PET-OMat-S (machine-learned potential) run on MnSn₂Zr₆ [P6̄2m, hexagonal] finished: volume = 21.6 A^3/atom
r2SCAN+rVV10 run on Pt3Ni4Ge4 [P3m1], Fe substituting for Pt (14-fold site), 1 in 9 (remark: doubtful) finished: substitution energy = 0.66 eV
r2SCAN run on CrLiNaSe₄Ti [P2/m, monoclinic] finished: volume = 20.0 A^3/atom
r2SCAN run on (100)-oriented Mg₄NiO₅ surface [C2/m, monoclinic], film thickness 17.1 Å finished: net magnetization = 0.20 μB/atom
PBEsol run on (100)-oriented GeHgSe surface [P2₁/m, monoclinic], film thickness 3.9 Å finished: electron affinity (EA) = 3.99 eV
PET-MAD-S 1.6 (machine-learned potential) run on (0001)-oriented Au₂Pt₇ surface [P3̄1m, trigonal], film thickness 13.7 Å finished: surface formation energy = 1.54 J/m2
PBEsol run on Sc5AlN6 [P-3m1], neutral O interstitial, 48-atom cell finished: computed HOMO-LUMO energy gap ΔE_HL = 0.000 eV
HSE06 run on Rb2OsF6 [Fm-3m], (110) surface, 12.2 Å film (remark: doubtful) finished: computed lowest direct bandgap = 1.848 eV
r2SCAN+rVV10 run on Ca3CuN2O [P4/mmm] finished: computed electronic band gap = 0.00 eV
HSE06+D3(BJ) run on Hf₂SSe₅Ti [Cm, monoclinic], Br(Se) defect (site 5 of 5), 1 of 15 replaced finished: computed largest spacing between adjacent energy levels near the Fermi level = 0.792 eV, computed HOMO-LUMO energy gap ΔE_HL = 0.000 eV
r2SCAN+rVV10 run on GeSbTe₃ [P2₁/m, monoclinic] finished: a = 7.073 angstrom, cell length b = 4.116 angstrom, lattice constant c = 10.43 angstrom, theoretical density = 6.315 g/cc, avg. NN distance r_NN = 2.878 angstrom, angle between the a and c axes of the conventional cell = 90.97 deg
PBEsol run on (100)-oriented Ir₂Si₂Sr surface [P4/nmm, tetragonal], film thickness 8.3 Å finished: DOS within ~0.2 eV of E_F = 0.564 states/eV per atom
WC run on Ni2B [I4/mcm], In substituting for B, 1 in 8 finished: DOS within ~0.4 eV of E_F = 0.735 states/eV per atom
HSE06 run on CaRhZn [C2/m], Cd substituting for Zn, 1 in 12 finished: DOS within ~0.4 eV of E_F = 0.373 states/eV per atom
HISS run on HfSe₈Ti₂V [P2/m, monoclinic], atomically thin sheet, layer number N = 1 finished: net magnetization = 0.14 μB/atom
vdW-DF3-opt1 run on (101̄0)-oriented MoP₂V surface [P3̄m1, trigonal], film thickness 5.4 Å (remark: doubtful: it includes the strain energy of another functional's geometry) finished: surface formation energy = 1.97 J/m2
LDA run on Al₃CuPt₂ [P4̄m2, tetragonal], Ga(Al) defect (next to 4 Pt), 1 of 12 replaced (remark: doubtful: it includes the strain energy of another functional's geometry) finished: substitution energy = 0.48 eV
PET-OMAD-S (machine-learned potential) run on GaLa₂Sb₄ [P4̄m2, tetragonal], neutral Bᵢ defect, 28-atom simulation cell, with respect to the elemental phases (remark: doubtful: it relaxed to a cell whose proportions differ from the given one's by over 8%) finished: ΔE_f = 2.09 eV
PBEsol run on Cr₂Ti [Fd3̄m, cubic], La(Ti) defect, 1 of 8 replaced finished: substitution energy = 3.43 eV
r2SCAN run on Re₅Ta₂ [C2/m, monoclinic] finished: DOS within ~0.4 eV of E_F = 0.659 states/eV per atom
HSE12 run on (100)-oriented Fe₄Ge₂Lu surface [P4₂/mnm, tetragonal], film thickness 10.5 Å finished: DOS within ~0.2 eV of E_F = 0.323 states/eV per atom, spin polarization around the Fermi energy = -13.16 %, max. atomic spin moment m_s = 3.254 μB
PBEsol run on AgCs₄I₃ [Cmmm, orthorhombic], Te(I) defect (site 2 of 2), 1 of 12 replaced finished: computed largest spacing between adjacent energy levels near the Fermi level = 2.204 eV, computed HOMO-LUMO energy gap ΔE_HL = 0.000 eV
r2SCAN+SOC run on tetragonal RhTi2 [I4/mmm], potassium-for-titanium substitution, on 1 of 18 sublattice sites finished: DOS within ~0.4 eV of E_F = 0.743 states/eV per atom
PBEsol run on Ag₃BaIn₄ [P4/mmm, tetragonal], Al(In) defect, doped with 12.5% aluminum finished: DOS within ~0.4 eV of E_F = 0.456 states/eV per atom